DFT results

rhombohedral GaCuSi2O6 (R3), +2% biaxial (0001) strain at constant perpendicular cell length / DFT (PBEsol) (remark: doubtful: the gap is so narrow that the bands may be crossed or inverted) / theoretical VBM–CBM gap 0.1 eV
trigonal V2W2STe7 (P3m1), +2% biaxial (0001) strain at constant perpendicular cell length / r2SCAN+rVV10 / magnetic moment 0.2 μB/atom
chalcopyrite CuBSe2, -4.5% biaxial (001) strain at constant perpendicular cell length / HSE06 hybrid DFT / strong-absorption onset (α = 10 μm⁻¹) 3.818 eV / reflectance at 589 nm 23.35 % / refractive index at 589 nm 2.870 / k (589 nm) 0.000 / refractive index at 193 nm 2.388 / k (193 nm) 2.011
orthorhombic Mg2AsN3 (Cmc21) / HSE06 hybrid DFT / theoretical minimum direct energy gap 4.280 eV / median optical transition energy 9.714 eV
rhombohedral Ge5SiC4 (R3m) / rev-vdW-DF2 / theoretical VBM–CBM gap 0.0 eV
In3GaV4O16 (C2) / DFT (PBEsol) / m_h* (harmonic average over directions) 1.176 m_0
tetragonal Zn3MgSr4 (I4/mmm) / AM05 / near-Fermi-level density of states (DOS, window half-width ≈ 0.4 eV) 0.712 states/eV per atom
tetragonal InLi8 (I4/mmm) / AM05 / mean atomic volume 19 Å³/atom
CsCl-type AlPd / DFT (PBEsol) / mean atomic volume 14 Å³/atom
triclinic C6H14Fe2N4O4S2 (P-1) / rVV10 / theoretical VBM–CBM gap 1.5 eV
orthorhombic Ba3GeAlSn2 (Imm2), ε = -4.5% along [100], all other strain components zero / r2SCAN meta-GGA / theoretical VBM–CBM gap 0.0 eV
Ti5Ge3Se (P63/mcm) / DFT-LDA / near-Fermi-level density of states (DOS, window half-width ≈ 0.4 eV) 0.626 states/eV per atom
monoclinic MoNb2Te6 (C2/m), under biaxial strain of -1% in the (100) plane / r2SCAN+D3(BJ) / longest Nb–X distance (X = first-shell neighbor) 3.225 Å / strain perpendicular to the (100) plane 0.655 %
trigonal AlAu6La2 (P-3m1) / HSE06 hybrid DFT / near-Fermi-level density of states (DOS, window half-width ≈ 0.2 eV) 0.361 states/eV per atom
orthorhombic C6H10N2O4 (Ibam), P = 8 GPa / r2SCAN+D3(BJ) / m_h* (harmonic average over directions) 5.474 m_0
MgZrPd2 (Cmmm) / HSE06 hybrid DFT / theoretical VBM–CBM gap 0.0 eV